Relaxed structures from a DFT study of interstitial H in amorphous In-Al-Zn oxide (In:Al:Zn = 3:1:2)

They can include metastable forms and reference structures, such as a clean host or a free molecule. Learned potentials proposed many of the starting structures, and made any amorphous part.

A periodic cell (Al11HIn33O88Zn22, charge -1), relaxed in r2SCAN:
155
Lattice="12.5722 0 0 0 12.5722 0 0 0 12.5722" pbc="T T T"
O 2.931 9.898 0.014
In 10.367 0.593 0.146
In 7.896 8.583 0.076
In 6.225 3.979 0.228
O 5.876 6.098 0.231
In 4.827 10.758 0.166
O 8.405 12.297 0.548
O 4.837 0.284 0.686
O 8.372 4.112 0.713
Al 4.298 6.656 0.668
Zn 0.66 2.847 1.02
O 11.126 5.923 0.998
O 6.421 9.73 1.036
O 1.162 12.027 0.987
O 2.505 2.078 1.194
O 11.481 2.067 1.166
Zn 9.079 6.074 1.158
O 3.332 5.278 1.262
O 1.337 7.621 1.284
In 6.838 0.937 1.364
Zn 11.986 7.631 1.432
Zn 9.377 10.741 1.679
In 2.919 0.079 1.861
Zn 3.78 3.343 1.912
O 11.173 9.318 1.879
O 10.881 12.027 1.925
O 5.786 2.805 1.956
O 4.269 7.772 2.035
Zn 2.883 9.216 1.959
Zn 1.684 5.944 2.096
O 8.379 7.912 2.086
In 0.037 10.813 2.215
O 4.044 10.844 2.278
O 0.754 4.292 2.525
O 8.762 1.319 2.684
In 8.76 3.384 2.689
In 6.257 8.482 2.676
In 11.1 1.208 3.081
In 11.452 5.121 3.106
O 9.316 5.419 3.064
O 1.489 9.699 3.171
O 6.287 0.397 3.465
O 11.854 7.148 3.502
In 10.133 8.473 3.499
O 8.731 10.499 3.522
O 6.179 6.591 3.564
O 10.686 3.18 3.703
O 3.85 3.857 3.771
O 2.982 0.322 3.917
In 4.295 5.942 3.872
Zn 5.729 2.573 3.972
O 2.259 6.201 4.009
In 4.887 11.501 4.029
O 0.13 12.158 4.036
O 7.379 3.736 4.211
In 8.198 12.527 4.336
In 1.116 8.081 4.431
O 5.98 9.653 4.389
In 7.813 5.849 4.522
O 0.67 2.22 4.617
In 1.802 4.072 4.576
Al 1.444 0.618 4.723
O 10.325 0.199 4.918
O 8.96 7.595 5.019
O 11.107 9.71 5.049
Al 11.497 11.442 5.136
In 7.934 9.444 5.295
Zn 11.655 3.094 5.448
O 12.466 4.915 5.449
O 5.207 2.34 5.823
O 4.736 5.479 5.9
O 7.855 1.404 6.048
Zn 8.201 3.319 5.986
O 7.88 11.33 6.125
O 4.934 11.602 6.104
O 1.648 0.333 6.424
O 2.727 3.607 6.462
Al 4.492 3.813 6.488
H 0.456 7.968 6.471
Zn 9.771 1.105 6.579
O 10.173 3.01 6.629
O 7.788 5.184 6.551
O 6.904 8.021 6.649
Zn 5.589 9.839 6.8
O 11.94 11.194 6.8
Al 12.043 5.87 6.86
O 12.135 7.704 6.862
Al 11.23 9.441 6.941
Zn 3.162 11.759 6.894
In 5.945 0.772 7.031
O 4.126 8.586 7.123
Zn 2.331 1.917 7.246
In 5.302 6.886 7.259
In 8.756 7.15 7.317
O 9.51 9.211 7.298
O 10.397 5.807 7.442
O 2.132 10.37 7.754
O 3.942 0.567 8.023
O 5.374 3.931 8.043
Al 0.547 11.008 8.107
In 8.466 11.061 8.127
O 9.992 0.269 8.248
Zn 7.217 4.577 8.438
O 0.284 5.512 8.394
O 6.601 10.183 8.414
Al 3.176 9.171 8.487
In 10.445 4.016 8.553
O 12.139 9.578 8.595
O 7.065 0.404 8.793
O 12.005 2.711 9.015
O 8.546 3.268 9.056
O 8.001 6.332 9.114
Zn 8.654 1.343 9.207
O 2.357 2.383 9.163
O 2.26 7.827 9.239
O 4.949 6.579 9.297
In 0.05 7.54 9.329
O 0.686 12.245 9.312
Al 3.282 0.943 9.603
In 1.034 3.921 9.627
In 11.505 0.776 9.651
O 4.161 9.797 9.749
In 4.653 3.713 9.95
Al 3.342 6.651 10.003
Al 5.863 9.93 9.958
O 9.223 10.936 9.998
O 2.881 4.954 10.062
O 10.709 7.928 10.069
O 4.743 1.662 10.295
Zn 9.568 6.508 10.413
Zn 6.344 0.7 10.644
O 6.619 4.423 10.672
O 10.38 4.724 10.664
In 6.58 6.569 10.748
In 10.862 9.905 10.775
O 9.811 1.602 10.901
O 6.603 8.64 10.924
O 2.789 0.188 11.107
O 0.605 6.639 11.135
O 6.178 11.316 11.109
In 8.722 3.406 11.272
O 0.327 9.675 11.345
O 11.572 12.076 11.383
Zn 8.144 11.26 11.522
In 1.154 11.585 11.487
O 3.513 7.074 11.711
O 0.797 3.895 11.831
Zn 11.916 5.319 11.895
In 1.742 8.275 11.912
O 7.082 1.996 11.999
O 8.443 6.702 11.971
O 4.232 3.536 12.074
Zn 2.569 4.623 12.104
Zn 3.816 1.589 12.168
O 9.429 9.924 12.421

A periodic cell (Al11HIn33O88Zn22, charge -1), relaxed in HSE06:
155
Lattice="12.5722 0 0 0 12.5722 0 0 0 12.5722" pbc="T T T"
O 2.988 9.851 0.012
In 10.363 0.606 0.145
In 7.899 8.578 0.083
In 6.225 3.97 0.223
O 5.867 6.081 0.223
In 4.843 10.75 0.187
O 8.411 12.318 0.546
O 4.825 0.275 0.674
O 8.37 4.096 0.705
Al 4.293 6.643 0.663
Zn 0.657 2.866 1.022
O 11.128 5.938 0.992
O 6.42 9.706 1.035
O 1.187 11.984 0.979
Zn 9.086 6.073 1.145
O 2.502 2.065 1.196
O 11.486 2.051 1.17
O 3.321 5.274 1.254
O 1.34 7.61 1.253
In 6.828 0.936 1.355
Zn 12.005 7.642 1.469
Zn 9.395 10.74 1.688
In 2.919 0.07 1.86
O 5.791 2.796 1.947
Zn 3.773 3.353 1.894
Zn 2.891 9.21 1.949
O 11.169 9.327 1.909
O 10.894 12.032 1.911
O 4.278 7.751 2.031
Zn 1.706 5.965 2.126
O 8.37 7.906 2.086
In 0.041 10.817 2.224
O 4.05 10.851 2.283
O 0.75 4.309 2.531
O 8.77 1.325 2.699
In 8.764 3.381 2.676
In 6.25 8.453 2.66
In 11.061 1.2 3.072
In 11.45 5.129 3.081
O 9.314 5.406 3.053
O 1.48 9.681 3.139
O 6.308 0.359 3.44
O 11.848 7.135 3.505
In 10.157 8.466 3.525
O 8.735 10.504 3.528
O 6.175 6.591 3.595
O 10.695 3.184 3.678
O 3.866 3.859 3.762
O 2.973 0.311 3.903
In 4.307 5.928 3.903
Zn 5.717 2.619 3.97
O 2.287 6.185 4.022
In 4.904 11.491 4.022
O 0.122 12.154 4.04
O 7.397 3.738 4.196
O 5.985 9.647 4.347
In 8.195 12.509 4.34
In 7.825 5.843 4.505
In 1.177 8.129 4.502
O 0.691 2.23 4.62
In 1.806 4.083 4.58
Al 1.44 0.62 4.709
O 10.327 0.191 4.914
O 8.941 7.602 5.009
O 11.097 9.707 5.066
Al 11.495 11.434 5.145
In 7.904 9.433 5.258
Zn 11.652 3.105 5.427
O 12.478 4.903 5.478
O 5.231 2.371 5.834
O 4.744 5.498 5.933
O 7.845 1.38 6.032
Zn 8.219 3.305 5.964
O 7.916 11.285 6.133
O 4.952 11.621 6.096
O 1.652 0.334 6.403
O 2.746 3.615 6.445
Al 4.503 3.831 6.509
O 7.807 5.186 6.527
H 0.427 7.931 6.479
Zn 9.758 1.088 6.573
O 10.175 2.989 6.625
O 6.906 8.044 6.663
O 11.934 11.18 6.809
Al 12.036 5.852 6.879
O 12.117 7.675 6.882
Al 11.242 9.418 6.944
Zn 5.607 9.885 6.857
Zn 3.163 11.774 6.886
In 5.933 0.8 7.038
O 4.137 8.628 7.126
Zn 2.328 1.926 7.219
In 5.292 6.932 7.26
In 8.752 7.141 7.298
O 9.539 9.171 7.336
O 10.389 5.787 7.456
O 2.147 10.396 7.78
O 3.932 0.592 8.014
O 5.379 3.93 8.062
Al 0.544 10.994 8.11
In 8.512 11.006 8.124
O 9.963 0.263 8.251
Zn 7.223 4.59 8.425
O 0.276 5.503 8.413
Al 3.183 9.184 8.496
O 6.635 10.2 8.452
In 10.432 4.003 8.555
O 12.167 9.55 8.584
O 7.019 0.446 8.798
O 11.971 2.712 9.05
O 2.294 2.369 9.133
O 8.541 3.272 9.054
O 7.989 6.349 9.1
Zn 8.627 1.34 9.202
O 2.274 7.831 9.23
O 4.95 6.587 9.289
In 0.059 7.536 9.322
O 0.632 12.236 9.307
In 11.471 0.772 9.643
Al 3.248 0.965 9.585
In 1.02 3.912 9.632
O 4.184 9.801 9.743
In 4.674 3.727 9.966
O 2.891 4.94 10.036
Al 3.339 6.642 9.991
Al 5.877 9.933 9.979
O 9.248 10.923 10.002
O 10.747 7.922 10.124
O 4.696 1.682 10.294
Zn 9.553 6.521 10.395
Zn 6.291 0.701 10.64
O 6.622 4.434 10.679
O 10.359 4.732 10.66
In 6.576 6.574 10.747
In 10.867 9.892 10.804
O 9.786 1.603 10.905
O 6.61 8.635 10.934
O 2.744 0.207 11.08
O 0.631 6.653 11.117
O 6.185 11.314 11.13
In 8.716 3.408 11.264
O 0.336 9.7 11.358
O 11.557 12.099 11.386
Zn 8.156 11.261 11.525
In 1.115 11.62 11.474
O 3.502 7.042 11.703
O 0.798 3.914 11.823
Zn 11.917 5.348 11.88
In 1.752 8.285 11.903
O 7.061 1.999 11.994
O 8.432 6.71 11.963
O 4.233 3.543 12.078
Zn 2.573 4.656 12.079
Zn 3.784 1.589 12.163
O 9.421 9.919 12.428

A periodic cell (Al11HIn33O88Zn22, charge -1), relaxed in r2SCAN:
155
Lattice="12.5722 0 0 0 12.5722 0 0 0 12.5722" pbc="T T T"
In 10.411 0.573 0.126
In 7.84 8.571 0.138
In 6.223 3.96 0.211
In 4.819 10.688 0.184
O 5.921 6.083 0.257
O 8.411 12.35 0.505
O 4.788 0.211 0.699
O 8.4 4.081 0.672
Al 4.348 6.674 0.691
Zn 0.692 2.801 0.952
O 11.159 5.872 0.955
O 1.146 11.892 1.034
Zn 9.109 5.993 1.082
O 6.391 9.726 1.124
O 11.506 2.039 1.164
O 2.524 2.061 1.246
O 3.283 5.33 1.172
Zn 12.06 7.559 1.342
In 6.806 0.935 1.355
O 1.415 7.711 1.423
Zn 9.279 10.837 1.685
O 11.175 9.202 1.792
In 2.889 0.03 1.856
O 5.74 2.816 1.935
Zn 3.737 3.454 1.903
O 10.877 11.989 1.915
O 4.29 7.806 2.035
Zn 1.68 5.917 2.072
O 8.316 7.919 2.146
In 12.558 10.711 2.248
O 0.76 4.234 2.435
O 3.97 10.737 2.366
O 8.757 1.326 2.662
In 8.765 3.375 2.652
Zn 2.927 9.09 2.678
In 6.236 8.521 2.823
In 11.466 5.019 3.027
O 9.318 5.442 3.015
In 11.12 1.178 3.076
In 10.099 8.247 3.346
O 6.244 0.413 3.414
O 11.832 7.037 3.44
O 8.551 10.726 3.434
O 1.234 9.607 3.488
O 10.668 3.157 3.698
O 6.066 6.652 3.719
O 3.845 4.055 3.755
O 2.952 0.275 3.913
Zn 5.62 2.779 3.935
O 1.999 6.077 4.031
In 4.894 11.541 4.042
O 0.08 12.148 4.011
O 7.385 3.736 4.16
In 4.106 6.243 4.207
In 8.134 0.075 4.339
In 7.751 5.817 4.475
In 0.955 7.849 4.52
O 0.642 2.182 4.572
In 1.795 3.998 4.557
O 6.123 9.699 4.598
Al 1.411 0.577 4.712
O 3.242 8.226 4.681
O 10.308 0.21 4.923
O 10.838 9.713 4.866
O 8.825 7.6 4.994
Al 11.42 11.397 5.068
In 8.301 9.617 5.206
Zn 11.653 3.091 5.458
O 12.486 4.859 5.497
H 3.613 8.548 5.546
O 5.191 2.449 5.78
Zn 8.23 3.299 5.946
O 7.839 1.421 6.059
O 4.704 5.599 6.119
O 4.971 11.757 6.106
O 8 11.369 6.18
O 12.328 7.697 6.26
O 1.643 0.347 6.414
O 2.73 3.63 6.45
Al 4.492 3.897 6.548
O 7.86 5.108 6.52
Zn 9.765 1.082 6.598
O 10.177 2.985 6.631
O 12.018 10.964 6.639
Al 11.353 9.204 6.749
Zn 5.745 10.044 6.693
Al 12.121 5.995 6.808
Zn 3.177 11.801 6.911
O 4.34 8.677 7.044
In 5.914 0.953 7.087
Zn 2.337 1.935 7.208
O 9.601 9.11 7.214
In 5.737 7.073 7.268
In 8.705 7.08 7.294
O 10.474 5.899 7.435
O 2.199 10.309 7.624
O 3.924 0.622 8.035
Al 0.566 10.817 8.013
O 5.438 3.75 8.072
In 8.629 10.967 8.131
O 10.05 0.209 8.242
O 6.783 9.984 8.346
Zn 7.235 4.521 8.443
O 0.34 5.658 8.391
Al 3.297 9.178 8.398
O 12.254 9.3 8.379
In 10.467 4.055 8.509
O 7.06 0.405 8.794
O 12.036 2.723 8.974
O 8.596 3.225 9.042
O 2.393 2.47 9.109
Zn 8.691 1.286 9.199
O 8.113 6.235 9.163
O 2.4 7.857 9.198
O 0.635 12.055 9.229
O 5.063 6.581 9.281
In 0.202 7.582 9.492
In 11.59 0.744 9.63
Al 3.259 1.02 9.61
In 1.061 3.985 9.555
O 4.279 9.902 9.597
Al 5.96 9.919 9.904
In 4.66 3.72 9.969
Al 3.467 6.708 9.996
O 9.288 10.867 10.033
O 2.931 5.021 10.054
O 4.733 1.653 10.337
O 10.848 7.915 10.281
Zn 9.635 6.522 10.421
Zn 6.337 0.685 10.638
O 10.423 4.712 10.646
O 6.65 4.399 10.677
In 6.635 6.55 10.75
O 9.861 1.566 10.874
O 6.619 8.634 10.945
In 10.876 9.882 10.97
O 2.605 0.387 11.095
O 6.215 11.291 11.093
In 8.747 3.372 11.234
O 0.385 9.571 11.245
O 0.776 6.623 11.284
O 11.635 12.031 11.398
Zn 8.151 11.264 11.509
In 1.247 11.483 11.482
O 3.645 7.183 11.707
O 0.812 3.846 11.759
Zn 11.966 5.275 11.85
O 7.069 1.985 11.999
Zn 2.539 4.694 12.037
O 8.483 6.737 11.984
O 4.212 3.549 12.079
In 1.884 8.335 12.058
Zn 3.786 1.601 12.201
O 2.908 10.141 12.277
O 9.361 9.934 12.494

A periodic cell (Al11HIn33O88Zn22, charge -1), relaxed in HSE06:
155
Lattice="12.5722 0 0 0 12.5722 0 0 0 12.5722" pbc="T T T"
In 10.425 0.584 0.14
In 7.853 8.583 0.099
In 6.224 3.927 0.228
In 4.803 10.694 0.23
O 5.902 6.045 0.26
O 8.44 12.353 0.535
O 4.761 0.216 0.703
O 8.387 4.055 0.67
Al 4.326 6.636 0.661
O 11.109 5.905 0.932
Zn 0.666 2.839 0.968
O 1.209 11.812 1.036
O 3.229 5.332 1.149
Zn 9.046 6.025 1.096
O 6.394 9.714 1.081
O 11.497 2.034 1.181
O 2.493 2.059 1.26
In 6.793 0.898 1.375
Zn 11.97 7.601 1.385
O 1.329 7.716 1.393
Zn 9.309 10.839 1.692
O 11.148 9.27 1.823
In 2.889 0.05 1.881
Zn 3.715 3.471 1.861
O 10.898 12.004 1.932
O 5.737 2.784 1.967
O 4.252 7.789 1.972
Zn 1.658 5.951 2.071
O 8.312 7.86 2.082
In 0.002 10.723 2.277
O 3.924 10.745 2.332
O 0.702 4.284 2.433
O 8.782 1.297 2.729
In 8.744 3.34 2.65
In 6.213 8.385 2.661
Zn 2.959 9.084 2.751
In 11.397 5.056 2.967
O 9.266 5.386 3.003
In 11.091 1.18 3.09
O 6.375 0.129 3.34
O 11.699 7.066 3.449
In 10.032 8.473 3.43
O 1.238 9.579 3.478
O 8.738 10.457 3.515
O 10.668 3.17 3.679
O 3.814 4.111 3.719
O 6.047 6.58 3.673
O 2.979 0.261 3.931
Zn 5.564 2.987 3.948
O 1.967 6.117 4.029
In 4.897 11.455 4.038
O 0.115 12.152 4.029
O 7.388 3.739 4.163
In 4.082 6.27 4.235
O 5.965 9.615 4.331
In 8.201 12.507 4.353
O 0.667 2.208 4.54
In 7.753 5.816 4.463
In 0.839 7.849 4.479
In 1.771 4.041 4.552
Al 1.427 0.611 4.699
O 3.258 8.225 4.655
O 10.335 0.149 4.925
O 11.142 9.648 4.903
O 8.77 7.633 4.994
Al 11.496 11.375 5.114
In 7.827 9.477 5.22
Zn 11.642 3.118 5.428
H 3.659 8.581 5.483
O 12.528 4.832 5.556
O 5.213 2.524 5.788
Zn 8.244 3.259 5.913
O 7.837 1.354 6.021
O 4.728 5.638 6.122
O 5.002 11.746 6.122
O 8.069 11.237 6.171
O 12.398 7.638 6.298
O 1.632 0.401 6.4
O 2.748 3.674 6.421
O 7.905 5.106 6.496
Zn 9.763 1.046 6.581
O 10.176 2.942 6.62
Al 4.495 3.95 6.579
Al 11.446 9.167 6.741
O 11.977 11.013 6.741
Al 12.172 5.958 6.856
Zn 3.154 11.867 6.882
O 4.341 8.701 7.009
In 5.904 1.011 7.064
Zn 2.333 1.992 7.187
In 5.761 7.141 7.237
In 8.783 7.048 7.268
O 9.741 8.996 7.276
Zn 5.555 10.267 7.255
O 10.519 5.839 7.463
O 2.208 10.357 7.616
O 3.904 0.682 8.009
Al 0.576 10.822 8.048
O 5.428 3.803 8.096
In 8.863 10.807 8.075
O 10.02 0.195 8.244
Zn 7.247 4.54 8.419
O 0.39 5.659 8.435
Al 3.294 9.2 8.356
O 12.349 9.263 8.37
In 10.447 4.003 8.51
O 6.989 9.985 8.476
O 6.947 0.53 8.804
O 12.002 2.703 9.015
O 8.581 3.217 9.044
O 2.327 2.475 9.088
O 8.1 6.266 9.127
Zn 8.645 1.254 9.178
O 2.454 7.921 9.236
O 5.08 6.631 9.259
O 4.461 10.085 9.279
O 0.611 12.048 9.263
In 0.223 7.574 9.504
In 11.554 0.72 9.643
Al 3.221 1.053 9.588
In 1.033 3.974 9.58
In 4.685 3.735 9.998
O 2.961 5.017 10.031
Al 3.485 6.708 9.978
Al 6.047 9.956 9.961
O 9.372 10.876 10.033
O 4.673 1.688 10.342
O 10.88 7.904 10.311
Zn 9.63 6.525 10.398
Zn 6.272 0.706 10.648
O 10.399 4.707 10.637
O 6.652 4.397 10.695
In 6.629 6.54 10.743
O 9.813 1.542 10.884
O 6.549 8.617 10.981
In 10.899 9.865 11.013
O 2.574 0.408 11.07
O 6.25 11.312 11.136
In 8.739 3.361 11.232
O 0.812 6.62 11.266
O 0.382 9.584 11.295
O 11.651 12.063 11.426
Zn 8.206 11.307 11.496
In 1.255 11.487 11.482
O 3.635 7.163 11.691
O 0.792 3.87 11.756
Zn 11.947 5.312 11.845
O 8.453 6.741 11.946
O 7.036 1.967 12.034
Zn 2.521 4.734 11.998
O 4.208 3.555 12.111
In 1.889 8.338 12.073
O 2.985 10.119 12.076
Zn 3.741 1.602 12.198
O 9.36 9.936 12.483

A periodic cell (Al11In33O88Zn22), relaxed in r2SCAN:
154
Lattice="12.5722 0 0 0 12.5722 0 0 0 12.5722" pbc="T T T"
In 10.419 0.579 0.046
In 4.795 10.713 0.138
In 6.229 4 0.213
O 5.921 6.107 0.245
In 7.844 8.61 0.23
O 8.376 12.465 0.408
O 4.806 0.231 0.713
O 8.408 4.08 0.679
Al 4.33 6.664 0.69
Zn 0.69 2.758 0.957
O 11.214 5.769 0.991
Zn 9.225 5.888 1.011
O 1.099 11.878 1.012
O 11.493 2.015 1.141
O 6.367 9.799 1.098
O 2.545 2.035 1.236
O 3.324 5.278 1.207
In 6.788 0.994 1.361
Zn 12.106 7.48 1.357
O 1.435 7.581 1.464
Zn 9.1 10.976 1.648
O 11.136 9.074 1.65
O 10.775 11.987 1.849
In 2.827 0.005 1.889
Zn 3.763 3.412 1.943
O 4.253 7.913 1.888
O 5.86 2.928 1.991
Zn 1.691 5.797 2.121
In 12.422 10.672 2.15
O 8.207 8.111 2.308
O 3.951 10.762 2.373
O 0.74 4.121 2.47
O 8.633 1.442 2.668
In 8.648 3.487 2.725
In 6.067 8.586 2.786
Zn 2.871 9.126 2.76
In 11.035 1.177 3.032
O 9.277 5.552 3.018
In 11.489 4.986 3.115
O 8.121 11.05 3.246
In 10.106 8.145 3.279
O 1.067 9.622 3.42
O 6.077 0.627 3.493
O 11.841 7.007 3.496
O 10.585 3.16 3.713
O 5.929 6.683 3.681
O 3.822 3.906 3.802
O 12.541 12.155 3.941
O 2.869 0.224 3.975
Zn 5.531 2.682 3.99
In 4.887 11.566 4.037
O 1.912 5.935 4.084
In 3.967 6.349 4.223
In 8.018 0.229 4.36
O 7.405 3.923 4.403
In 7.669 6.039 4.476
In 1.008 7.858 4.529
O 3.105 8.24 4.521
O 10.489 9.891 4.468
In 1.789 3.878 4.588
O 6.096 9.688 4.593
O 0.596 2.095 4.719
Al 1.305 0.454 4.753
O 10.242 0.244 4.88
In 8.297 9.769 4.875
Al 11.299 11.361 4.956
O 8.796 7.717 5.091
Zn 11.606 3.036 5.476
O 12.416 4.805 5.483
O 5.204 2.39 5.873
Zn 8.345 3.246 5.882
O 7.817 1.415 6.124
O 4.403 5.464 6.057
O 8.074 11.341 6.149
O 5.06 11.694 6.113
O 12.28 7.685 6.302
O 1.496 0.068 6.472
O 2.633 3.418 6.498
O 12.012 10.805 6.464
Zn 9.76 1.024 6.588
O 10.1 2.979 6.645
Al 4.37 3.774 6.555
Zn 5.774 9.9 6.629
O 7.278 5.989 6.673
Al 12.065 5.956 6.778
Zn 3.271 11.722 6.843
Al 11.495 9.159 7.007
In 5.905 0.869 7.128
O 4.529 8.481 7.136
Zn 2.155 1.743 7.251
O 10.37 5.771 7.287
O 9.762 9.113 7.33
In 5.39 6.655 7.364
In 8.88 7.235 7.366
O 2.304 10.227 7.5
Al 0.727 10.985 7.78
O 3.869 0.576 7.998
O 5.398 3.984 8.052
In 8.655 10.913 8.09
O 10.085 0.19 8.223
Al 3.361 9.101 8.338
O 6.861 9.809 8.291
O 0.22 5.637 8.401
O 12.472 9.446 8.448
In 10.48 4.058 8.548
Zn 7.253 4.63 8.553
O 7.078 0.375 8.806
O 12.029 2.717 8.92
O 8.567 3.257 8.981
O 2.288 2.37 9.115
O 2.432 7.789 9.131
O 0.733 12.114 9.13
Zn 8.708 1.278 9.166
O 8.136 6.384 9.173
O 5.048 6.524 9.409
In 1.058 3.965 9.53
In 0.258 7.636 9.499
O 4.31 9.883 9.533
In 11.643 0.726 9.57
Al 3.236 0.974 9.594
Al 5.99 9.883 9.854
In 4.694 3.731 9.973
O 2.908 4.967 10.047
Al 3.413 6.665 10.044
O 9.283 10.881 10.008
O 10.822 7.977 10.07
O 4.726 1.667 10.249
Zn 9.678 6.571 10.471
Zn 6.318 0.691 10.638
O 6.706 4.457 10.654
O 10.387 4.731 10.661
O 9.871 1.597 10.807
In 6.675 6.609 10.81
O 6.649 8.665 10.98
In 10.855 9.886 10.972
O 6.192 11.295 11.026
O 2.674 0.319 11.107
In 8.72 3.348 11.227
O 0.742 6.639 11.275
O 0.341 9.547 11.337
O 11.661 12.045 11.323
Zn 8.113 11.279 11.464
In 1.259 11.454 11.463
O 3.575 7.133 11.727
O 0.825 3.82 11.754
Zn 11.998 5.237 11.853
O 7.024 2.047 11.961
O 8.547 6.805 12.049
O 4.247 3.526 12.064
Zn 2.56 4.626 12.068
Zn 3.796 1.576 12.191
In 1.861 8.326 12.152
O 2.898 10.13 12.234
O 9.318 10.006 12.488
